We ran r²SCAN+rVV10 on rev-vdW-DF2 geometries on an ordered monolayer of the silanetriol C18H40O3Si (O-H* + R-Si(OH)3 → O-Si(OH)2R* + H2O, R = octadecyl) on hydroxylated monoclinic ZrO2(-111), with 4.5 bridging OH per nm² (remark: this kind of calculation missed its lab check; the silanes aren't cross-linked; at one density or more, includes a rearrangement of the surface; at one density or more, protons moved, so the layer isn't quite the equation's product) and found that its energetically most favourable coverage on a per-molecule basis, of 2.25 and 4.51 is 2.25 molecules/nm².
We ran r²SCAN with HSE06 band edges on an interstitial palladium atom in cubic cerium dioxide (best-case growth conditions for incorporation, μ_Pd = 0 eV with the elemental standard state as zero) (remark: a lower state may be missing; an unsure finite-size correction; not checked against measurements) and found that its energy of formation for net charge +4 with the electron chemical potential at the VBM is -3.26 eV.
We ran ωB97M-V/SMD//B3LYP-D4 on the aqueous reaction Si(OH)3-NHSiH3 + OH⁻ (Si–N scission, SiN_x cluster model) (A-type (associative) path, +1 explicit H2O, 1 M etchant) (remark: this method missed its lab check; with so few waters the separated reactants lie too high, so the etchant seems too reactive) and found that its E_el(reactant complex) − E_el(separated reactants) is -81.2 kJ/mol, its ΔE_elec of TS1 (Si–O formation, H transfer) vs. separated reactants is -34.3 kJ/mol, its ΔE_el (separated reactants → INT1 adduct) is -77.9 kJ/mol, its electronic energy of the second saddle point (H transfer) relative to the separated-reactant asymptote is -33.6 kJ/mol, its relative electronic energy of the second intermediate (adduct, separated reactants set to zero) is -45.5 kJ/mol and its E_elec of the Si–N cleavage/H-transfer transition state TS3 relative to the sum of the isolated reactant energies is -39.8 kJ/mol.
When a complex of zinc incorporated on the gallium sublattice and iron incorporated on the gallium sublattice in monoclinic gallium(III) oxide (charge +1, spin 3/2, on the Ga site with 4 O at a mean 1.84 Å and the Ga site with 6 O at a mean 2.00 Å, about C1 symmetry, nucleus: Ga with 6 O at 1.91 to 2.16 Å, 3.09 Å from the atom with the most spin) is calculated with r²SCAN on HSE06 geometries (remark: the ground state is unsure; the isotropic part lacks core polarization; in a test radical the isotropic part was over 25% off the all-electron value), the ⁶⁹Ga isotropic hyperfine coupling is 8.20 MHz and the b(⁶⁹Ga) (axial hf term, A∥ = a + 2b) is 1.68 MHz.
When a complex of cadmium incorporated on the indium sublattice and carbon incorporated on the phosphorus sublattice in zinc blende indium phosphide in F-43m (defect charge -1, electron spin 1/2, point symmetry close to C_3v) is calculated with PBEsol on HSE06 geometries, the combined contribution of all carbon atoms to the net spin magnetisation is 0.49 electrons, the combined contribution of all cadmium atoms to the net spin magnetisation is 0.05 electrons, the combined contribution of all indium atoms to the net spin magnetisation is 0.04 electrons and the combined contribution of all phosphorus atoms to the net spin magnetisation is 0.42 electrons.
When a Ga atom (bonded to 4 O; 3.80 Å from the defect) at interstitial H (charge +1; as a hydroxyl; nearest metals Zn at 2.4 Å, Zn at 2.4 Å, In at 2.5 Å, In at 2.6 Å and Ga at 2.7 Å) in a-In–Ga–Zn–O with cation ratio In:Ga:Zn = 2:1:2 is calculated with r2SCAN (remark: such values missed their lab check; a learned potential made the glass), the C_Q(⁷¹Ga) is -16.6 MHz and the asymmetry parameter η of the electric field gradient tensor is 0.41.
We ran PBEsol on Ga diffusion along the symmetrical [1-10] tilt boundary (Σ = 3, (111) boundary plane) in face-centred cubic Cu (remark: the same calculation in r2SCAN missed its lab check) and found that its Arrhenius activation energy for diffusion along [1-10], including any point-defect formation term is 1.95 eV, its Arrhenius activation energy for diffusion along [11-2], including any point-defect formation term is 1.95 eV, its change in diffusion activation energy from bulk to boundary (direction of lowest activation energy) is -0.02 eV and its activation energy in the easiest direction minus the bulk value, plus the segregation energy is -0.02 eV.
When an O atom (of a hydroxyl; neighbours Ga at 1.90 Å (which has 5 O), Zn at 1.95 Å (4 O), In at 2.65 Å (6 O); H at 1.002 Å; 1.0 Å from the defect) at interstitial H (charge -1; as a hydroxyl; nearest metals Ga at 2.4 Å, Ga at 2.5 Å, Zn at 2.5 Å, In at 2.7 Å and In at 2.7 Å) in amorphous In-Ga-Zn oxide (In:Ga:Zn = 3:2:1) is calculated with r2SCAN (remark: not checked against measurements; a learned potential made the glass; it may ionize in a larger cell; metals trap two of the electrons, and in HSE06 such forms are almost never as stable as charge +1; without the cell's charged background, about 0.2 eV higher per unit of positive charge; with the core hole its sign may differ), the ΔE_B(O 1s, initial state) with respect to the pristine-film O average is 0.20 eV and the initial-state oxygen 1s core-electron binding energy minus that of the same atom without the defect is 0.72 eV.
We ran harmonic transition-state theory on rev-vdW-DF2 on the reaction Ni(CH2CHCH2)(Cp)* → Ni(cyclo[CCHCHCHCH])(CH2CHCH2)* + H* on Ni/Si-terminated NiSi(111) precovered with 3.5 CH3 per nm² (lateral cell area: 1.16 nm²) (remark: this method missed its lab check on clean surfaces' barriers; the barrier may be far too high, as the path may not begin at the reactant's lowest pose; the layer rearranges into a higher form than its reference, and a lower one may exist; may be too fast, as any rise to the separated fragments isn't counted) and found that its log10 γ (reaction probability per gas-phase collision with the surface, no blocking by the layer, 300 °C) is -5.2.
We ran optB88-vdW on rev-vdW-DF2 geometries on an ordered monolayer of the amine C6H7N (R-NH2 → RNH2*, R = phenyl) on bare Ir(111) substrate (Γ = 5.24 molecules nm⁻², 2/cell) (remark: this kind of calculation missed its lab check; such changes were mostly too negative; noisy by about 0.05 eV; not every molecule is bonded to the surface) and found that its work function shift relative to the uncoated surface is -2.19 eV.
When dissolved Cu in RuSi in Pm-3m (rich limits set by the pure elements or spontaneous vacancies, ignoring other compounds) is calculated with RPBE on r²SCAN geometries (remark: the same calculation in r2SCAN missed its lab check; this route is in doubt), the Q (V_Ru mechanism, equilibrium, Ru-rich, from the most stable site) is 5.70 eV and the activation energy for Ru-vacancy-mediated diffusion at equilibrium under Si-rich conditions, referenced to the most stable site is 4.29 eV.
We ran PBE0-D3(BJ)//ωB97X-D3(BJ) on the gas-phase formation of CrO2(SiCl3)Cl and SiCl4 from CrO2Cl2 and Si2Cl6 by silylation (remark: not checked against measurements; a species has a lower, rearranged form) and found that its enthalpy change from reactants to products at 298 K is -34.1 kJ/mol.
When cadmium incorporated on the tungsten sublattice in monoclinic WO3 (tungsten(VI) oxide) in P2_1/c is calculated with r²SCAN with HSE06 band edges (remark: the carriers may be the host's own; a charge may not be stable; the host's gap is unsure; the carriers probably lie mostly on the host's atoms), the ε(4+/3+) − E_v is 0.50 eV and the E_c − ε(4+/3+) is 2.61 eV.
We ran r²SCAN ΔSCF on r²SCAN+rVV10 geometries on a surface O atom (bonded to H and Hf, and to Al of the adsorbate; 0.3 Å above the adsorbate-free surface's top heavy atom) beside intact adsorbed AlMeCl2 on hydroxylated (-111) face of monoclinic-phase HfO2 bearing 2.3 terminal and 2.3 bridging OH groups per square nanometer (adsorption density 0.76 nm⁻²) (remark: its lab check passed, but had no case like this; a bond of the surface opens) and found that its O 1s core-level binding energy (CLBE, from the surface's pre-adsorption vacuum level, aligned to one measured peak) is 536.96 eV, its ΔBE(O 1s) vs. the substrate peak is 1.76 eV, its initial-state contribution to the O 1s core-level shift relative to the substrate peak is 0.34 eV and its O 1s XPS shift due to final-state effects, measured from the substrate's own peak is 1.42 eV.
When the reaction N-SiH2(NHtBu)* + NH2 → N-SiH(NHtBu)* + NH3 (hydrogen abstraction by a radical; following N-H* + SiH2(NHtBu)2 → N-SiH2(NHtBu)* + tBuNH2; the grafted Si is bonded to one NH of the surface) on β-Si3N4(0001) surface with 6.0 NH2/nm² and 6.0 NH/nm² (lateral cell size 1.50 nm²) is calculated with r²SCAN+rVV10 (remark: not checked against measurements; no other adsorption site was searched), the energy of adsorption of the unreacted species (exothermic taken as negative) is -0.30 eV.
When O-deficient, N-doped monoclinic Hf0.5Zr0.5O2 (P21/c), 3.12% of anion sites holding N and 1.56% of O sites empty for charge neutrality (Hf16Zr16O61N2 SQS supercell, one configuration, matched to the polar phase's (111) plane at 0% biaxial strain, own lowest-energy orientation) is calculated with r²SCAN+rVV10 (remark: the monoclinic phase is strongly distorted), the mass density is 7.817 g cm⁻³ and the effective IR-active phonon frequency is 287 cm-1.